Simulation summary

| compound | system | functional | remark | result |
|---|---|---|---|---|
| bare Cu(111) | O atom (bonded to C; one of 6 alike) of intact adsorbed dicobalt hexacarbonyl tert-butylacetylene, coverage 0.67 per nm² | PBEsol ΔSCF on r2SCAN+rVV10 geometries | its lab check passed, but had no case like this; partly dissociated, with a bond stretched by over 18% | core-level O 1s binding energy (from the Fermi level, calibrated to one measured line) 531.68 eV |
| α-cristobalite SiO2(101) with 4.9 OCH3 per nm² | surface O atom (bonded to H and Si; donating an H bond to O; 1.2 Å below the adsorbate-free surface's top heavy atom) beside reacted H2O (split into CH4O (with CH3 from the slab, with no bond to the surface) and H (on O)), coverage 0.61 per nm² | r2SCAN ΔSCF on r2SCAN+rVV10 geometries | its lab check passed, but had no case like this; other products may be lower | core-level O 1s binding energy (from the vacuum level of the adsorbate-free surface, calibrated to one measured line) 536.62 eV; core-level O 1s binding-energy shift (relative to the substrate's own line) -0.23 eV; initial-state part of the O 1s shift (relative to the substrate's own line) -0.59 eV; final-state (screening) part of the O 1s shift (relative to the substrate's own line) 0.36 eV |
| a single Sb adatom on bare α-Al2O3(0001) | - | r2SCAN+rVV10 | not checked against measurements | adsorption energy from the free atom (negative if bound) -1.100 eV |
| surface reaction NiCl2_ads + Al_ads → AlCl_ads + NiCl_ads on Al-terminated NiAl(100) | - | RPBE//rev-vdW-DF2 | the saddle is only one stage's, and another may be higher; DFT didn't follow the whole path | activation barrier from the separately adsorbed reactants 0.73 eV |
| gas-phase reaction Ag(C5Me5) → Ag + C5Me5 | - | PBE0-D3(BJ) | not checked against measurements | reaction entropy at 298 K and 1 bar 122 J/(mol K) |
| 2H-phase MoS2 (P63/mmc) with 6.25% substitution of Se for S (dopant density 2.3×10²¹ cm⁻³) | bulk layered host at its undoped r2SCAN+rVV10 lattice constants, regularly spaced neutral dopants, without spin-orbit effects | HSE06 on r2SCAN+rVV10 geometries | not checked against measurements | shift of the valence band edge on doping (aligned at the host's cores) 0.007 eV; spectral weight kept by the valence band edge 100 %; share of the valence band edge on Se 1.5 %; shift of the conduction band edge on doping (aligned at the host's cores) -0.026 eV; spectral weight kept by the conduction band edge 99 %; share of the conduction band edge on Se 3.5 % |
| hafnon (hafnium(IV) silicate) | substitutional Ni on the Hf site, N↑ − N↓ equivalent to 3 μB at q = +1 and 2 μB at q = 0 | DFT (r2SCAN) | the spin is unsure; from an extrapolated curve; such barriers missed their lab check, and real ones can be far lower | classical capture barrier from the configuration-coordinate curves (hole capture at charge 0) 0.00 eV; Marcus capture barrier (hole capture at charge 0) 0.01 eV |
| SiCl on Si-terminated tetragonal WSi2(112) in the presence of preadsorbed oxygen (14.5 × 10¹⁴ atoms/cm²) | 1.24 nm² of surface per periodic cell | RPBE//rev-vdW-DF2 | the same calculation in rev-vdW-DF2 missed its lab check on clean surfaces; the surface itself rearranges; the layer rearranges into a higher form than its reference, and a lower one may exist; the layer has a lower arrangement that the search missed; may include a further rebuilding of the surface | formation energy (against SiH4(g), HCl(g) and H2(g)) 0.45 eV; change in adsorption energy from the clean surface (positive if weaker) 1.09 eV |
| GaMe3 adsorbed on GaN(10-10), with one NH2 on each top Ga and one H on each top N | adsorbed without dissociation, 1.01/nm² | HSE06-D3//r2SCAN+rVV10 | not checked against measurements | adsorption energy (negative if bound) -1.21 eV |
| CH3C(O)2CHC(CH2)O(a) → CH3C(O)2CHC(CH)O(a) + H(a) on the Rh(100) facet | - | RPBE//rev-vdW-DF2 | - | activation barrier from the adsorbed reactant 0.81 eV |
| clean NiSi(010) surface (indexed in Pnma with b as the shortest axis) | Si atom (bonded to 2 H and 2 N, and to 2 Ni of the surface) of intact adsorbed SiH2(NEt2)2, at a coverage of 0.44/nm² | r2SCAN ΔSCF on r2SCAN+rVV10 geometries | not checked against measurements; the thin slab distorts; the surface is metastable, as it has a lower form | core-level Si 2p3/2 binding-energy shift (relative to Si bonded to 2 H and 2 N in gaseous SiH2(NEt2)2, after adding the adsorbate-free surface's work function) -0.33 eV; initial-state part of the Si 2p3/2 shift (relative to Si bonded to 2 H and 2 N in gaseous SiH2(NEt2)2, after adding the adsorbate-free surface's work function) 2.36 eV; final-state (screening) part of the Si 2p3/2 shift (relative to Si bonded to 2 H and 2 N in gaseous SiH2(NEt2)2, after adding the adsorbate-free surface's work function) -2.69 eV |
| β-Si3N4(0001) with surface densities of 6.0 nm⁻² for NH2 and 6.0 nm⁻² for NH | band of the Mo-N stretch of N bonded to Mo and Si (mixed with the Si-N stretch of N bonded to Mo and Si; twist of NH2 bonded to two Si; one mode per cell) at the reacting site after the step N-MoF5* + NH3 → N-MoF4(NH2)* + HF (earlier: MoF6 binds at N-H and loses F as HF; one surface proton had also moved), cell covering 1.5 square nanometres | r2SCAN+rVV10 | such values missed their lab check in r2SCAN+rVV10; the product may have lower forms | harmonic wavenumber 1091 cm-1 |